Simulation summary

B<sub>5</sub>CdO<sub>10</sub>Sm in P2<sub>1</sub>/c was studied in DFT-r2SCAN, where its energy offset between the first and second valence bands equals 0.00 eV.